Computed values

Within GGA-PBEsol, HfTiSi (space group P4/nmm, tetragonal) is found to have a V/N of 16.7 Å³/atom.

Within GGA-PBEsol, Hg3ZnS2Te2 (space group P3m1) (+2.4% biaxial strain in the (0001) plane) is found to have a V/N of 29.1 Å³/atom.